Compound	System	Theory	Remark	Result
amorphous Si3N4 with 4.3 NH2 and 4.3 NH per 100 Å² of surface	reaction Ru(tmm)(CO)3 → Ru(tmm)(CO)2* + CO (Ru(tmm)(CO)3 = tricarbonyl(trimethylenemethane)ruthenium) at a full inhibitor layer of butanoic acid (bound by nPrCOOH + NH2* → C4H7O2* + NH3; 4.3 per nm²), less one molecule per cell,, 1.16 nm² cell, gas at 10 Pa	transition-state theory on ωB97M-V//r²SCAN+rVV10	not checked against measurements; its edge-sharing tetrahedra may be unusually reactive; one patch of a glass that a learned potential made; the slab has a lower form; with estimated vibrations	lg(r_net / s⁻¹) per site, competing pathways excluded, T = 150 °C -17.1; lg(r_net / s⁻¹) per site, competing pathways excluded, T = 250 °C -13.9; lg(r_net / s⁻¹) per site, competing pathways excluded, T = 350 °C -11.7
antipolar o-HfO2 (201) film (Pbca, freestanding, 7 cation layers thick)	indexed on a 10.0 × 5.2 × 5.0 Å cell, bare	one-shot HSE06 on r²SCAN+rVV10 orbitals and geometries	this method missed its lab check; the k-mesh can miss a band edge	bulk-referenced ionization potential (average of the two surfaces) 7.27 eV